Relaxed structures from a DFT study of these cases:
- O on N's site with added H near the interface of Al2O3 on GaN(0001)
- O on N's site near the interface of Al2O3 on GaN(0001)

They can include metastable forms and reference structures, such as a clean host or a free molecule. Learned potentials proposed many of the starting structures, and made any amorphous part.

A periodic cell (Al52Ga75H5N74O80), relaxed in r2SCAN:
286
Lattice="11.4785 0 0 -0.4415 11.47 0 -0.3313 -0.3754 23.6772" pbc="T T T"
N 7.849 5.5 0.033
N 0.79 10.093 0.045
N 8.727 2.457 0.112
N 2.522 4.012 0.055
N 10.942 4.789 0.105
N 6.951 8.56 0.148
N 6.526 0.171 0.231
N 0.326 1.689 0.182
N 4.74 6.269 0.169
N 1.671 7.065 0.247
N 3.891 9.363 0.177
N 10.03 7.839 0.302
N 9.143 10.899 0.289
Ga 5.147 1.486 0.665
Ga 2.148 2.202 0.683
Ga 7.343 3.742 0.672
Ga 4.303 4.469 0.74
Ga 2.538 10.628 0.745
Ga 10.465 3.012 0.757
Ga 1.214 5.241 0.782
Ga 9.565 6.004 0.794
Ga 6.546 6.754 0.772
Ga 3.468 7.574 0.814
Ga 0.331 8.359 0.833
Ga 5.651 9.826 0.825
Ga 10.958 11.339 0.8
Ga 8.283 0.733 0.853
Ga 8.668 9.091 0.888
N 5.169 1.438 2.659
N 2.097 2.194 2.655
N 10.483 2.963 2.707
N 7.377 3.727 2.671
N 4.294 4.487 2.702
N 1.21 5.254 2.728
N 9.588 6.012 2.745
N 6.511 6.785 2.732
N 3.419 7.557 2.749
N 2.527 10.613 2.709
N 10.939 11.366 2.74
N 8.267 0.685 2.779
N 0.336 8.325 2.766
N 8.701 9.087 2.811
N 5.627 9.846 2.764
Ga 3.414 0.929 3.333
Ga 0.338 1.692 3.345
Ga 5.622 3.212 3.327
Ga 2.536 3.966 3.339
Ga 6.486 0.176 3.367
Ga 8.706 2.48 3.361
Ga 10.918 4.742 3.365
Ga 7.818 5.496 3.361
Ga 4.742 6.269 3.358
Ga 1.655 7.035 3.381
Ga 10.04 7.797 3.386
Ga 6.936 8.562 3.412
Ga 3.849 9.344 3.379
Ga 0.781 10.103 3.404
Ga 9.162 10.878 3.396
N 6.491 0.161 5.321
N 3.402 0.915 5.295
N 0.326 1.674 5.303
N 8.71 2.456 5.316
N 5.62 3.215 5.29
N 2.53 3.959 5.293
N 10.9 4.73 5.312
N 7.812 5.508 5.317
N 4.728 6.282 5.315
N 1.637 7.021 5.322
N 10.037 7.795 5.338
N 3.839 9.329 5.333
N 0.764 10.084 5.349
N 9.163 10.864 5.343
N 6.94 8.571 5.359
Ga 8.268 0.665 5.949
Ga 5.16 1.437 5.936
Ga 4.293 4.492 5.925
Ga 1.195 5.228 5.933
Ga 2.082 2.183 5.956
Ga 10.483 2.941 5.955
Ga 7.381 3.724 5.951
Ga 9.579 6.011 5.954
Ga 6.492 6.781 5.968
Ga 3.387 7.54 5.976
Ga 0.326 8.291 5.989
Ga 8.721 9.076 5.977
Ga 5.603 9.847 5.969
Ga 2.525 10.609 5.974
Ga 10.929 11.368 5.985
N -0.098 -0.123 7.944
N 8.275 0.647 7.9
N 5.147 1.443 7.883
N 2.074 2.168 7.917
N 10.483 2.909 7.911
N 7.386 3.723 7.907
N 4.294 4.511 7.877
N 1.168 5.173 7.857
N 9.563 6.01 7.909
N 6.488 6.799 7.926
N 3.35 7.534 7.933
N 0.323 8.271 7.941
N 8.731 9.072 7.934
N 5.59 9.852 7.924
N 2.514 10.602 7.93
Ga 6.49 0.192 8.512
Ga 8.712 2.429 8.532
Ga 5.602 3.224 8.502
Ga 2.543 3.955 8.501
Ga 10.867 4.71 8.515
Ga 4.706 6.303 8.54
Ga 6.948 8.598 8.533
Ga 3.398 0.912 8.569
Ga 0.326 1.647 8.611
Ga 7.801 5.515 8.558
Ga 10.042 7.774 8.575
Ga 3.815 9.313 8.559
Ga 0.768 10.048 8.586
Ga 9.171 10.86 8.579
Ga 1.59 6.926 8.675
N 6.493 0.274 10.444
N 5.601 3.255 10.441
N 3.376 0.938 10.526
N 8.731 2.448 10.47
N 2.582 4.002 10.462
N 10.834 4.728 10.476
N 7.769 5.531 10.541
N 4.718 6.359 10.496
N 6.968 8.664 10.479
N 3.83 9.376 10.517
N 9.203 10.873 10.533
N 0.331 1.624 10.614
N 10.068 7.749 10.556
N 0.793 10.004 10.565
Ga 1.213 5.362 10.799
Ga 7.373 3.697 11.046
Ga 5.627 9.976 11.013
Ga 5.139 1.499 11.124
Ga 10.474 2.936 11.13
Ga 4.343 4.559 11.076
Ga 6.496 6.879 11.134
Ga 8.751 9.113 11.142
Ga 8.271 0.675 11.174
Ga 2.096 2.25 11.178
Ga 9.522 5.98 11.199
Ga 0.352 8.243 11.2
Ga 2.516 10.635 11.211
Ga 3.561 7.671 11.325
Ga -0.528 11.27 11.299
O 1.828 7.312 11.987
O 1.002 4.972 12.64
H 8.291 0.616 12.708
O 5.388 10.246 12.827
O 7.321 3.325 12.865
O 4.853 4.743 12.923
O 6.653 7.407 12.911
O 4.871 1.742 12.963
O 1.868 2.47 13.018
O 8.996 9.027 12.99
O 10.399 3.002 13.07
O 9.202 6.229 13.133
O 4.208 7.619 13.058
O -0.274 10.709 13.111
O 2.538 10.839 13.08
H 10.459 7.195 13.162
O -0.174 7.75 13.239
Al 1.112 6.441 13.584
Al 5.627 3.215 13.753
Al 0.513 3.658 13.752
Al 8.165 7.675 13.777
Al 5.436 8.724 13.759
Al 8.746 2.922 13.886
Al 4.247 6.091 13.939
Al 4.16 11.216 13.907
Al 10.482 9.303 14.165
Al 1.144 11.075 14.323
Al 2.824 2.385 14.518
O 2.552 6.154 14.564
O 8.702 1.365 14.784
O -0.131 5.297 14.765
O 6.894 8.636 14.938
O 4.37 9.616 14.941
O 4.166 3.493 14.972
Al 9.508 5.761 14.959
O 5.621 0.578 15.09
O 8.995 4.091 15.133
O 9.545 7.689 15.139
O 3.154 0.722 15.152
O 6.714 3.02 15.23
O 0.673 9.512 15.172
O 0.494 0.736 15.255
O 1.376 3.145 15.31
O 9.409 10.315 15.3
Al 10.202 0.567 15.41
O 4.892 6.552 15.502
Al 7.103 1.243 15.666
O 7.559 6.018 15.684
Al 7.93 9.668 16.023
Al 6.439 7.304 16.219
Al 7.487 4.291 16.263
Al 2.793 6.596 16.286
Al 4.578 0.933 16.54
Al 0.118 5.252 16.567
Al 4.17 9.331 16.627
O 7.257 11.136 16.63
Al 0.686 2.083 16.657
Al 4.37 4.015 16.684
O 0.986 6.781 16.682
O 2.777 8.31 16.711
O 10.378 1.637 16.801
Al 0.997 8.754 16.784
O 9.926 5.862 16.891
Al 9.557 7.603 17.076
O 7.938 8.304 17.155
O 6.219 1.546 17.278
O 3.841 2.421 17.283
O 5.951 4.539 17.37
O 3.189 5.218 17.362
O 5.37 8.211 17.395
O 10.759 8.852 17.406
O 0.237 3.75 17.501
O 4.044 10.862 17.509
O 8.553 3.894 17.733
Al 9.525 2.496 18.04
Al 7.144 0.411 18.145
O 1.571 1.438 18.107
O 1.527 9.775 18.407
Al 9.09 5.36 18.717
O 8.53 1.212 18.776
Al 3.316 2.34 18.972
O 9.648 7.146 18.977
Al 10.358 9.422 19.035
Al 1.599 -0.042 19.116
Al 5.058 7.727 19.074
Al 5.892 4.652 19.193
O -0.587 11.114 19.215
Al 2.912 5.365 19.319
O 5.949 10.807 19.306
O 10.599 2.259 19.447
Al 0.356 3.529 19.362
O 2.181 3.701 19.396
O 4.638 6.041 19.361
O 1.618 6.66 19.414
O 8.745 10.144 19.365
Al 4.13 10.675 19.407
O 10.698 4.959 19.509
O 3.733 8.846 19.465
O 3.402 0.603 19.598
Al 1.915 8.463 19.639
Al 9.916 0.559 19.692
O 4.834 3.269 19.674
O 7.541 5.191 19.708
Al -0.239 6.691 19.839
O 6.502 8.099 19.944
Al 7.173 9.669 19.851
O 0.062 8.524 20.066
O 1.579 -0.301 21.105
O 6.733 2.077 21.339
O 0.541 3.634 21.304
O 3.036 5.186 21.285
O 3.975 10.636 21.346
O 9.361 0.657 21.414
O 3.406 2.291 21.541
Al 5.242 2.942 21.544
O 5.795 4.788 21.522
O 2.01 8.637 21.465
O 8.954 3.857 21.58
Al 7.595 5.139 21.646
O 10.775 6.346 21.575
O 7.273 9.758 21.625
Al 3.144 0.464 21.673
O 8.018 6.928 21.728
O 4.824 7.65 21.736
Al 2.244 3.668 21.828
O 10.039 9.284 21.781
Al 0.466 9.599 21.778
Al 8.343 2.142 21.908
Al 10.604 4.528 21.888
Al 6.628 8.08 21.887
Al 4.469 5.908 21.99
Al 3.644 9.002 21.996
Al 8.776 10.497 22.148
Al 9.617 7.549 22.158
H -0.031 1.29 22.838
H 6.229 -0.236 22.887
H 1.338 6.721 22.904
N 3.078 0.513 23.645
N 5.254 2.867 23.64

A periodic cell (Al52Ga75H5N74O80), relaxed in r2SCAN:
286
Lattice="11.4785 0 0 -0.4415 11.47 0 -0.3313 -0.3754 23.6772" pbc="T T T"
N 7.849 5.497 0.032
N 0.79 10.092 0.044
N 8.728 2.455 0.112
N 2.522 4.009 0.056
N 10.942 4.786 0.105
N 6.952 8.558 0.149
N 6.528 0.171 0.232
N 0.326 1.687 0.181
N 4.741 6.267 0.168
N 1.672 7.064 0.246
N 3.893 9.363 0.178
N 10.03 7.838 0.301
N 9.144 10.897 0.29
Ga 5.148 1.484 0.667
Ga 2.148 2.199 0.683
Ga 7.344 3.74 0.672
Ga 4.304 4.467 0.738
Ga 2.538 10.627 0.742
Ga 10.466 3.009 0.756
Ga 1.214 5.24 0.78
Ga 9.564 6.003 0.791
Ga 6.547 6.752 0.771
Ga 3.47 7.573 0.812
Ga 0.331 8.359 0.832
Ga 5.654 9.826 0.824
Ga 10.958 11.339 0.8
Ga 8.286 0.733 0.856
Ga 8.67 9.09 0.889
N 5.171 1.44 2.662
N 2.098 2.194 2.655
N 10.486 2.963 2.707
N 7.382 3.729 2.672
N 4.299 4.489 2.699
N 1.212 5.256 2.726
N 9.591 6.015 2.741
N 6.516 6.788 2.732
N 3.424 7.56 2.748
N 2.528 10.618 2.707
N 10.94 11.371 2.742
N 8.271 0.688 2.783
N 0.338 8.329 2.764
N 8.705 9.091 2.811
N 5.632 9.851 2.763
Ga 3.416 0.932 3.336
Ga 5.626 3.215 3.329
Ga 2.541 3.966 3.332
Ga 6.49 0.18 3.369
Ga 0.341 1.695 3.351
Ga 8.71 2.483 3.365
Ga 10.917 4.744 3.359
Ga 7.823 5.499 3.361
Ga 4.748 6.27 3.352
Ga 1.657 7.039 3.375
Ga 10.041 7.8 3.384
Ga 6.94 8.566 3.412
Ga 3.853 9.351 3.373
Ga 0.783 10.108 3.401
Ga 9.166 10.881 3.401
N 6.498 0.171 5.323
N 3.405 0.921 5.3
N 0.33 1.683 5.313
N 8.716 2.463 5.322
N 5.626 3.221 5.293
N 2.539 3.959 5.283
N 10.897 4.736 5.304
N 7.822 5.516 5.318
N 4.738 6.285 5.308
N 1.641 7.026 5.317
N 10.04 7.802 5.334
N 3.845 9.343 5.326
N 0.768 10.095 5.346
N 6.947 8.581 5.36
N 9.169 10.871 5.351
Ga 5.165 1.444 5.938
Ga 4.296 4.498 5.923
Ga 1.197 5.223 5.907
Ga 3.4 7.551 5.949
Ga 8.273 0.674 5.956
Ga 2.088 2.192 5.962
Ga 10.487 2.953 5.964
Ga 7.388 3.734 5.952
Ga 9.588 6.021 5.959
Ga 6.501 6.79 5.964
Ga 0.328 8.303 5.978
Ga 8.729 9.082 5.984
Ga 5.609 9.857 5.968
Ga 2.526 10.615 5.978
Ga 10.935 11.373 5.995
N 1.169 5.159 7.82
N 8.28 0.663 7.909
N 5.151 1.454 7.885
N 2.081 2.18 7.93
N 10.489 2.928 7.927
N 7.393 3.74 7.909
N 4.295 4.52 7.879
N 9.578 6.026 7.917
N 6.501 6.812 7.919
N 3.376 7.554 7.897
N 0.33 8.288 7.925
N 8.746 9.081 7.942
N 5.597 9.868 7.923
N 2.512 10.611 7.937
N -0.088 -0.116 7.958
Ga 6.495 0.206 8.521
Ga 8.716 2.447 8.54
Ga 5.612 3.235 8.499
Ga 2.544 3.968 8.506
Ga 10.873 4.731 8.532
Ga 4.719 6.318 8.519
Ga 6.957 8.613 8.529
Ga 3.404 0.919 8.572
Ga 0.328 1.658 8.617
Ga 7.816 5.534 8.565
Ga 1.616 6.951 8.581
Ga 10.065 7.787 8.605
Ga 3.821 9.327 8.551
Ga 0.771 10.044 8.616
Ga 9.176 10.873 8.586
N 5.611 3.27 10.437
N 6.489 0.29 10.455
N 3.377 0.954 10.53
N 8.748 2.485 10.479
N 2.559 4.061 10.51
N 10.885 4.799 10.534
N 7.787 5.559 10.538
N 4.731 6.374 10.472
N 6.965 8.686 10.473
N 3.817 9.38 10.512
N 9.201 10.899 10.539
N 0.329 1.647 10.621
Ga 1.244 5.566 10.588
N 10.081 7.779 10.578
N 0.789 10.003 10.599
Ga 7.383 3.732 11.049
Ga 5.619 9.986 11.019
Ga 5.139 1.521 11.139
Ga 10.492 2.982 11.136
Ga 4.365 4.58 11.052
Ga 6.502 6.899 11.117
Ga 8.747 9.132 11.139
Ga 8.275 0.703 11.176
Ga 2.091 2.256 11.173
Ga 2.513 10.647 11.216
Ga -0.091 -0.179 11.316
Ga 9.526 6.034 11.275
Ga 3.54 7.659 11.288
Ga 0.272 8.329 11.434
O 1.787 7.069 11.838
H 2.01 4.535 12.52
H 8.278 0.648 12.71
O 1.124 4.839 12.764
O 5.37 10.241 12.834
O 7.298 3.344 12.863
O 4.796 4.762 12.921
O 6.614 7.422 12.899
O 4.833 1.797 12.964
O 1.863 2.444 13.037
O 4.145 7.648 13.032
O 8.993 9.01 12.974
O 10.38 2.99 13.086
O 9.06 6.127 13.142
O -0.285 10.713 13.116
O 2.528 10.831 13.087
O 0.005 7.886 13.27
Al 1.02 6.468 13.649
Al 8.173 7.645 13.734
Al 5.614 3.24 13.755
Al 5.429 8.706 13.75
Al 8.704 2.918 13.903
Al 0.455 3.537 13.86
Al 4.216 6.129 13.926
Al 4.137 11.162 13.935
Al 10.505 9.215 14.15
Al 1.121 11.072 14.329
Al 2.852 2.356 14.524
O 2.522 6.171 14.552
O -0.156 5.276 14.734
O 8.694 1.346 14.779
Al 9.474 5.753 14.913
O 6.894 8.621 14.925
O 4.361 9.586 14.949
O 4.167 3.492 14.982
O 5.606 0.566 15.078
O 9.556 7.659 15.12
O 3.148 0.699 15.167
O 0.473 0.767 15.225
O 6.725 3.007 15.218
O 9.009 4.067 15.159
O 0.685 9.565 15.233
O 1.402 3.121 15.348
O 9.42 10.28 15.285
Al 10.19 0.534 15.4
O 4.888 6.577 15.473
Al 7.094 1.22 15.655
O 7.547 5.993 15.695
Al 7.935 9.65 16
Al 6.443 7.298 16.206
Al 7.488 4.275 16.275
Al 2.761 6.583 16.285
Al 4.575 0.913 16.545
Al 0.081 5.238 16.563
Al 4.164 9.302 16.638
O 7.255 11.116 16.615
Al 0.673 2.052 16.674
Al 4.361 4.001 16.694
O 0.961 6.759 16.659
O 2.767 8.286 16.742
O 10.366 1.593 16.809
Al 0.997 8.776 16.805
O 9.907 5.85 16.897
Al 9.561 7.595 17.053
O 7.942 8.292 17.139
O 6.216 1.525 17.267
O 3.836 2.403 17.289
O 5.942 4.518 17.371
O 3.185 5.212 17.357
O 5.374 8.192 17.396
O 10.759 8.837 17.417
O 0.203 3.728 17.491
O 4.04 10.841 17.509
O 8.545 3.877 17.746
Al 9.522 2.48 18.038
Al 7.147 0.39 18.133
O 1.559 1.42 18.118
O 1.531 9.77 18.422
Al 9.088 5.358 18.71
O 8.523 1.198 18.776
Al 3.315 2.331 18.98
O 9.649 7.147 18.984
Al 10.339 9.393 19.046
Al 1.589 -0.055 19.133
Al 5.06 7.714 19.074
Al 5.89 4.643 19.194
O -0.595 11.088 19.228
Al 2.908 5.357 19.317
O 5.943 10.799 19.302
O 10.595 2.244 19.448
Al 0.347 3.518 19.36
O 2.173 3.694 19.383
O 4.634 6.029 19.361
O 1.616 6.652 19.408
O 8.733 10.133 19.366
Al 4.126 10.665 19.406
O 10.697 4.953 19.505
O 3.735 8.834 19.469
O 3.401 0.595 19.601
Al 1.917 8.453 19.645
Al 9.909 0.542 19.69
O 4.831 3.261 19.676
O 7.538 5.19 19.706
Al -0.241 6.683 19.839
O 6.5 8.09 19.948
Al 7.163 9.664 19.855
O 0.064 8.514 20.075
O 1.578 -0.305 21.11
O 6.732 2.072 21.341
O 0.539 3.626 21.303
O 3.033 5.177 21.283
O 3.975 10.63 21.347
O 9.356 0.65 21.414
O 3.402 2.287 21.539
Al 5.241 2.937 21.546
O 5.793 4.782 21.521
O 2.012 8.63 21.469
O 8.953 3.852 21.578
Al 7.594 5.134 21.643
O 10.774 6.338 21.576
O 7.266 9.754 21.629
Al 3.146 0.458 21.673
O 8.017 6.923 21.729
O 4.824 7.643 21.739
Al 2.24 3.662 21.832
O 10.034 9.278 21.779
Al 0.463 9.591 21.776
Al 8.342 2.137 21.906
Al 10.603 4.522 21.888
Al 6.627 8.074 21.889
Al 4.467 5.901 21.988
Al 3.645 8.996 21.996
Al 8.772 10.492 22.148
Al 9.616 7.543 22.156
H -0.03 1.288 22.837
H 6.232 -0.234 22.888
H 1.339 6.722 22.903
N 3.08 0.512 23.645
N 5.254 2.864 23.641

A periodic cell (Al52Ga75H5N74O80), relaxed in r2SCAN:
286
Lattice="11.4785 0 0 -0.4415 11.47 0 -0.3313 -0.3754 23.6772" pbc="T T T"
N 7.854 5.498 0.03
N 0.793 10.092 0.04
N 8.733 2.458 0.11
N 2.526 4.009 0.061
N 10.948 4.786 0.109
N 6.957 8.557 0.149
N 6.534 0.172 0.23
N 0.331 1.688 0.183
N 4.746 6.266 0.168
N 1.678 7.064 0.245
N 3.899 9.365 0.18
N 10.036 7.838 0.297
N 9.149 10.896 0.287
Ga 5.154 1.485 0.665
Ga 2.153 2.198 0.688
Ga 7.349 3.741 0.671
Ga 4.309 4.466 0.741
Ga 2.542 10.628 0.743
Ga 10.471 3.01 0.76
Ga 1.22 5.242 0.786
Ga 9.57 6.004 0.794
Ga 6.553 6.752 0.771
Ga 3.476 7.574 0.813
Ga 0.337 8.359 0.831
Ga 5.66 9.827 0.825
Ga 10.963 11.338 0.801
Ga 8.292 0.734 0.854
Ga 8.676 9.089 0.889
N 5.179 1.44 2.659
N 2.106 2.195 2.659
N 10.495 2.965 2.71
N 7.39 3.729 2.671
N 4.305 4.487 2.701
N 1.221 5.257 2.728
N 9.602 6.014 2.744
N 6.526 6.786 2.73
N 3.433 7.56 2.748
N 2.535 10.617 2.706
N 10.949 11.369 2.741
N 8.281 0.689 2.78
N 0.347 8.328 2.762
N 8.716 9.089 2.81
N 5.642 9.85 2.762
Ga 3.425 0.931 3.336
Ga 5.635 3.213 3.328
Ga 2.547 3.969 3.341
Ga 6.5 0.181 3.367
Ga 0.348 1.693 3.353
Ga 8.72 2.484 3.366
Ga 10.93 4.745 3.369
Ga 7.834 5.497 3.361
Ga 4.757 6.269 3.352
Ga 1.666 7.039 3.379
Ga 10.053 7.799 3.389
Ga 6.951 8.564 3.41
Ga 3.862 9.352 3.372
Ga 0.79 10.105 3.404
Ga 9.175 10.88 3.401
N 6.511 0.171 5.319
N 3.416 0.922 5.297
N 0.34 1.68 5.312
N 8.729 2.463 5.322
N 5.638 3.217 5.291
N 2.544 3.964 5.293
N 10.918 4.737 5.315
N 7.837 5.511 5.316
N 4.753 6.28 5.306
N 1.656 7.027 5.318
N 10.058 7.799 5.34
N 3.858 9.345 5.323
N 0.777 10.088 5.348
N 9.18 10.869 5.35
N 6.962 8.577 5.356
Ga 5.176 1.441 5.937
Ga 4.308 4.493 5.921
Ga 1.213 5.237 5.939
Ga 3.414 7.549 5.948
Ga 8.286 0.673 5.954
Ga 2.097 2.191 5.962
Ga 10.501 2.954 5.968
Ga 7.399 3.731 5.953
Ga 9.602 6.019 5.965
Ga 6.517 6.785 5.958
Ga 0.347 8.294 5.999
Ga 8.744 9.079 5.985
Ga 5.625 9.856 5.958
Ga 2.534 10.616 5.973
Ga 10.946 11.37 5.996
N 8.294 0.661 7.906
N 5.163 1.446 7.885
N 2.091 2.179 7.925
N 10.505 2.931 7.928
N 7.404 3.735 7.91
N 4.309 4.508 7.874
N 1.192 5.189 7.861
N 9.591 6.021 7.919
N 6.524 6.804 7.914
N 3.412 7.552 7.888
N 0.357 8.269 7.947
N 8.761 9.075 7.942
N 5.621 9.868 7.912
N 2.52 10.612 7.929
N -0.076 -0.12 7.956
Ga 6.51 0.201 8.518
Ga 8.732 2.445 8.538
Ga 5.624 3.226 8.5
Ga 2.55 3.97 8.511
Ga 10.899 4.737 8.544
Ga 4.745 6.301 8.492
Ga 6.972 8.606 8.522
Ga 3.842 9.336 8.516
Ga 3.412 0.918 8.57
Ga 0.34 1.655 8.616
Ga 7.834 5.526 8.566
Ga 10.083 7.779 8.607
Ga 0.78 10.035 8.616
Ga 9.188 10.869 8.582
Ga 1.659 6.941 8.681
N 5.62 3.251 10.441
N 6.493 0.266 10.454
N 3.388 0.936 10.533
N 8.743 2.467 10.477
N 2.589 4.004 10.48
N 10.863 4.777 10.514
N 7.784 5.551 10.545
N 4.742 6.345 10.462
N 6.969 8.669 10.469
N 3.822 9.368 10.486
N 9.205 10.889 10.534
N 0.337 1.642 10.618
N 10.082 7.768 10.58
N 0.785 10.002 10.598
Ga 1.246 5.372 10.883
Ga 4.355 4.549 11.048
Ga 3.41 7.587 11.01
Ga 5.618 9.961 11.012
Ga 5.15 1.501 11.133
Ga 10.486 2.965 11.131
Ga 7.389 3.72 11.052
Ga 6.497 6.891 11.108
Ga 8.754 9.122 11.128
Ga 8.276 0.685 11.175
Ga 2.104 2.246 11.183
Ga 2.512 10.632 11.2
Ga -0.088 -0.179 11.306
Ga 9.53 6.024 11.278
Ga 0.273 8.319 11.434
O 1.788 7.146 11.865
H 8.279 0.627 12.709
O 0.999 4.926 12.715
O 5.355 10.226 12.829
O 7.313 3.328 12.87
O 4.839 4.767 12.893
O 6.531 7.436 12.905
O 4.86 1.761 12.976
O 1.866 2.426 13.029
O 4.038 7.672 13.035
O 8.959 9.006 12.97
O 10.393 2.977 13.076
O 9.014 6.134 13.142
O -0.298 10.714 13.112
O 2.526 10.796 13.082
O -0.028 7.885 13.277
H 3.247 8.086 13.423
Al 5.632 3.234 13.743
Al 0.923 6.411 13.666
Al 8.137 7.645 13.729
Al 0.509 3.588 13.76
Al 5.466 8.722 13.78
Al 8.742 2.912 13.887
Al 4.132 11.203 13.911
Al 4.176 6.014 13.969
Al 10.486 9.211 14.139
Al 1.107 11.076 14.312
Al 2.834 2.393 14.522
O 2.485 6.232 14.575
O 8.692 1.352 14.778
O -0.201 5.306 14.792
Al 9.434 5.757 14.914
O 6.909 8.644 14.927
O 4.312 9.55 14.92
O 4.141 3.575 14.95
O 5.629 0.516 15.089
O 3.174 0.728 15.137
O 9.536 7.666 15.128
O 0.482 0.765 15.23
O 6.679 3.001 15.238
O 8.985 4.062 15.155
O 0.688 9.571 15.231
O 1.381 3.148 15.321
O 9.422 10.286 15.274
Al 10.194 0.54 15.394
O 4.952 6.617 15.384
Al 7.098 1.22 15.659
O 7.548 5.993 15.678
Al 7.951 9.659 16.012
Al 6.452 7.301 16.199
Al 7.478 4.27 16.272
Al 2.632 6.577 16.332
Al 4.58 0.903 16.535
Al 0.664 2.064 16.65
Al 0.012 5.232 16.591
Al 4.139 9.281 16.624
O 7.277 11.125 16.628
Al 4.361 4.016 16.685
O 0.886 6.756 16.735
O 2.727 8.281 16.739
O 10.363 1.588 16.808
Al 0.969 8.828 16.826
O 9.846 5.854 16.935
Al 9.554 7.609 17.059
O 7.928 8.292 17.145
O 6.207 1.514 17.272
O 3.837 2.411 17.255
O 3.182 5.227 17.346
O 5.936 4.542 17.366
O 5.354 8.176 17.378
O 10.732 8.874 17.419
O 0.175 3.717 17.492
O 4.026 10.826 17.489
O 8.53 3.869 17.749
Al 9.529 2.485 18.038
Al 7.154 0.396 18.14
O 1.56 1.425 18.099
O 1.528 9.781 18.42
Al 9.079 5.37 18.704
O 8.522 1.211 18.784
Al 3.304 2.332 18.949
O 9.656 7.181 19.002
Al 1.578 -0.045 19.13
Al 5.056 7.714 19.065
Al 10.316 9.38 19.07
Al 5.888 4.648 19.193
O -0.602 11.081 19.24
Al 2.911 5.356 19.334
O 5.933 10.803 19.295
Al 0.343 3.525 19.361
O 2.169 3.698 19.363
O 4.632 6.031 19.362
O 1.628 6.655 19.423
O 8.717 10.145 19.369
Al 4.117 10.667 19.392
O 10.599 2.245 19.453
O 10.698 4.967 19.488
O 3.733 8.836 19.455
O 3.399 0.602 19.584
Al 1.92 8.458 19.647
Al 9.907 0.546 19.693
O 4.822 3.265 19.661
O 7.536 5.202 19.702
Al -0.233 6.689 19.841
O 6.494 8.095 19.942
Al 7.149 9.671 19.859
O 0.077 8.52 20.076
O 1.581 -0.298 21.107
O 6.734 2.081 21.334
O 0.543 3.638 21.298
O 3.039 5.169 21.285
O 3.973 10.633 21.337
O 9.355 0.652 21.416
O 3.404 2.288 21.54
Al 5.239 2.938 21.539
O 5.795 4.782 21.513
O 2.019 8.638 21.469
O 8.958 3.857 21.575
Al 7.597 5.136 21.641
O 10.777 6.338 21.575
O 7.259 9.758 21.631
Al 3.148 0.462 21.673
O 8.017 6.926 21.726
O 4.824 7.644 21.738
Al 2.242 3.66 21.842
O 10.031 9.279 21.767
Al 0.468 9.597 21.773
Al 8.344 2.141 21.904
Al 10.606 4.525 21.897
Al 6.626 8.075 21.89
Al 4.47 5.902 21.989
Al 3.65 9.002 22
Al 8.77 10.493 22.146
Al 9.618 7.543 22.153
H -0.025 1.288 22.839
H 6.24 -0.234 22.886
H 1.345 6.72 22.902
N 3.084 0.512 23.644
N 5.258 2.865 23.638
